First-principles data

Q: What does RPBE//rev-vdW-DF2 give for the formation of adsorbed Cp and SiH2 from adsorbed cyclo[CH(SiH2)CHCHCHCH] on silicon-terminated hexagonal MoSi2(10-11) (remark: no saddle was found on the path)?
A: The barrier along the proposed path, relative to the adsorbed reactant is 0.71 eV.

Task: estimate the rev-vdW-DF2 result for the decomposition of SiH2N(CH3)2* into N(CH3)2* + SiH2* on the Si-terminated (021) facet of TiSi2 in the C49 structure (cell axes a < c < b) (remark: this method missed its lab check; no saddle was found on the path).
Answer: barrier along the proposed path, relative to the adsorbed reactant 0.27 eV

Q: What does r²SCAN+rVV10//rev-vdW-DF2 give for breakdown of Zn(C2H5)F already adsorbed on tungsten (110) into ZnF* and C2H5* (remark: the same calculation in rev-vdW-DF2 missed its lab check; an adsorbate has partly split; no saddle, as the path falls straight to the products; further bonds break past the saddle; the top lies below the separated reactants or products)?
A: The barrier along the proposed path, relative to the adsorbed reactant is -0.08 eV.

Q: What does optB88-vdW//rev-vdW-DF2 give for the reaction of adsorbed Mo(NH)Cl3 to form adsorbed Mo(HCl)NCl2 at the molybdenum/nitrogen-terminated (001) face of beta-phase Mo2N (remark: the same calculation in rev-vdW-DF2 missed its lab check; the program warned about an electronic state; no saddle was found on the path)?
A: The barrier along the proposed path, relative to the adsorbed reactant is 2.19 eV.

Q: What does r²SCAN+rVV10//rev-vdW-DF2 give for *Al(CH3CH(CH2)CH3)2Br → *Al(CH3CH(CH2)CH3)2 + *Br on Al3Sc(111) (Al/Sc termination) (remark: the same calculation in rev-vdW-DF2 missed its lab check; no saddle, as the path falls straight to the products)?
A: The barrier along the proposed path, relative to the adsorbed reactant is 0.05 eV and the E_max(proposed path) − E(gas-phase reactant) is -1.93 eV.

Task: estimate the r²SCAN+rVV10//rev-vdW-DF2 result for breakdown of RhH(PF3)3 already adsorbed on rhodium (111) into RhH(PF3)2* and PF3* (remark: the same calculation in rev-vdW-DF2 missed its lab check; no saddle was found on the path; the slab's lower magnetic state isn't used).
Answer: barrier along the proposed path, relative to the adsorbed reactant 0.01 eV

Q: What does RPBE//rev-vdW-DF2 give for *Al(CH3CH(CH2)CH3)2Cl → *Al(CH3CH(CH2)CH3)Cl + *CH3CH(CH2)CH3 over γ-TiAl(110) (Al-terminated) (remark: no saddle, as the path falls straight to the products; the top lies below the separated reactants or products)?
A: The barrier along the proposed path, relative to the adsorbed reactant is -0.18 eV and the E_max(proposed path) − E(gas-phase reactant) is -0.28 eV.

Task: estimate the RPBE//rev-vdW-DF2 result for the reaction Co(Me-amd)* → Co* + Me-amd* on Si-terminated CoSi2(111) (Me-amd: N,N'-dimethylacetamidinate) (remark: no saddle was found on the path).
Answer: barrier along the proposed path, relative to the adsorbed reactant 1.21 eV

Task: estimate the optB88-vdW//rev-vdW-DF2 result for AlH(CH3)Br* → AlH(CH3)* + Br* on the Al-terminated Al3Ta(110) surface (remark: the same calculation in rev-vdW-DF2 missed its lab check; no saddle was found on the path; the top lies below the separated reactants or products).
Answer: barrier along the proposed path, relative to the adsorbed reactant 0.31 eV and E_max(proposed path) − E(gas-phase reactant) -1.71 eV

Task: estimate the r²SCAN+rVV10//rev-vdW-DF2 result for CH3C(CH2)CH3 ligand detachment from Ir(CH3C(CH2)CH3)(CO)3* to give Ir(CO)3* and CH3C(CH2)CH3* on the Al/Ir termination of IrAl(110) (remark: the same calculation in rev-vdW-DF2 missed its lab check; no saddle, and the path may rise further).
Answer: barrier along the proposed path, relative to the adsorbed reactant 0.18 eV

Q: What does optB88-vdW//rev-vdW-DF2 give for AlI3(a) → AlI2(a) + I(a) on the Al-terminated (001) face of θ-CuAl2 (remark: the same calculation in rev-vdW-DF2 missed its lab check; an earlier saddle may be higher; no saddle was found on the path)?
A: The barrier along the proposed path, relative to the adsorbed reactant is 0.13 eV and the E_max(proposed path) − E(gas-phase reactant) is -2.14 eV.

Task: estimate the rev-vdW-DF2 result for the reaction Ru(Me-amd)2(CO)2* → Ru(CH3NC(CH3)NCH2)(Me-amd)(CO)2* + H* on Ru/Si-terminated CsCl-type RuSi(110) (Me-amd: N,N'-dimethylacetamidinate) (remark: this method missed its lab check; no saddle, and the path may rise further).
Answer: barrier along the proposed path, relative to the adsorbed reactant 0.58 eV and E_max(proposed path) − E(gas-phase reactant) -0.40 eV

Task: estimate the r²SCAN+rVV10//rev-vdW-DF2 result for the reaction Ru(cyclo[CH2CHCHCHCHCH])(cymene)* → Ru(cymene)* + cyclo[CH2CHCHCHCHCH]* on Ru(0001) (cymene: p-cymene) (remark: the same calculation in rev-vdW-DF2 missed its lab check; the barrier may be far too high, as the path may not begin at the reactant's lowest pose; no saddle, as the path falls straight to the products).
Answer: barrier along the proposed path, relative to the adsorbed reactant 1.23 eV

Q: What does optB88-vdW//rev-vdW-DF2 give for the reaction MoO2I2* → MoO2I* + I* on Mo(110) precovered with 10.7 O per nm² (1.12 nm² cell) (remark: the same calculation in rev-vdW-DF2 missed its lab check on clean surfaces' barriers; the layer rearranges into a higher form than its reference, and a lower one may exist; it may split as it lands; the layer has a lower arrangement that the search missed; the barrier may be far too high, as the path may not begin at the reactant's lowest pose; no saddle was found on the path)?
A: The barrier along the proposed path, relative to the adsorbed reactant is 0.41 eV.

Task: estimate the rev-vdW-DF2 result for the decomposition of adsorbed Ir(cyclo[C(CHCH3)CHCHCHCH])(1,3-cyclohexadiene) to adsorbed Ir(1,3-cyclohexadiene) and adsorbed cyclo[C(CHCH3)CHCHCHCH] on the (211) surface of iridium (chd: 1,3-cyclohexadiene) (remark: this method missed its lab check; an earlier saddle may be higher; no saddle, and the path may rise further).
Answer: barrier along the proposed path, relative to the adsorbed reactant 0.17 eV

Task: estimate the RPBE//rev-vdW-DF2 result for the elementary step cyclo[C(CH2CH3)CH2CH2CH2CH2]* → cyclo[C(CH2CH3)CH2CH2CH2CH]* + H* on the Al/Co-terminated CoAl(110) surface (remark: no saddle, as the path falls straight to the products).
Answer: barrier along the proposed path, relative to the adsorbed reactant 0.15 eV